Calculated properties

Calculations on ordered Cd0.75Zn0.25S0.5Te0.5 (P3m1) with Stillinger-Weber (force field) yield a K0 of 54 GPa. With SevenNet-0 (machine-learned potential), we obtain for In3Sc2YN6 (Cm) a K0 of 166 GPa.